Simulation summary

Calculations on the Al2 Cu1 Ni1 Ru1 (1 0 0) surface [I4mm, No. 107] (8.9-Å-thick slab) with SevenNet-0 (machine-learned potential) yield a γ$_{surf}$ of 2.02 J/m^2.

Calculations on the La1 Mg2 Zn4 (1 0 0) surface [I4/mmm, No. 139] (10.4-Å-thick slab) with PBEsol+D3(BJ) (remark: doubtful: it includes the strain energy of another functional's geometry) yield a γ$_{surf}$ of 1.55 J/m^2.

With r2SCAN+rVV10, we obtain for the (11-20) surface of Zr2NiP2 [P63/mmc] (5.6 Å film) a γ$_{surf}$ of 2.31 J/m^2.

Calculations on the (110) surface of Cs2RbScF6 [Fm-3m] (13.2 Å film) with GGA-PBEsol yield a γ$_{surf}$ of 0.25 J/m^2.

With PET-OMAD-S (machine-learned potential), we obtain for the (10-10) surface of Y3AsS2 [P-3m1] (3.4 Å film) a γ$_{surf}$ of 1.32 J/m^2.

Calculations on the (10-11) surface of Pt2NiSi4 [R-3m] (9.7 Å film) with PET-OMat-S (machine-learned potential) yield a γ$_{surf}$ of 0.91 J/m^2.

With r2SCAN+SOC, we obtain for the (100) surface of YCu4Zn2 [I4/mmm] (12.7 Å film) (remark: doubtful: it includes the strain energy of another functional's geometry) a γ$_{surf}$ of 1.55 J/m^2.

Calculations on the Ge1 Mn1 Ta1 (10-10) surface [P-62m, No. 189] (11.1-Å-thick slab) with MACE-MPA-0 (machine-learned potential) yield a γ$_{surf}$ of 2.01 J/m^2.

With GGA-PBEsol, we obtain for the O1 Pb2 Ti6 (10-10) surface [P-3m1, No. 164] (5.1-Å-thick slab) a γ$_{surf}$ of 1.44 J/m^2.

Calculations on the (11-20) surface of Mg2ScPd2 [P-3m1] (9.0 Å film) with TM (remark: doubtful: it includes the strain energy of another functional's geometry) yield a γ$_{surf}$ of 1.28 J/m^2.

Calculations on the (001) surface of CaO2 [Immm] (11.4 Å film) with r²SCAN yield a γ$_{surf}$ of 0.84 J/m^2.

With LDA, we obtain for the Bi2 Cs1 Rb1 S4 (1 0 0) surface [C2, No. 5] (7.8-Å-thick slab) (remark: doubtful: it includes the strain energy of another functional's geometry) a γ$_{surf}$ of 0.20 J/m^2.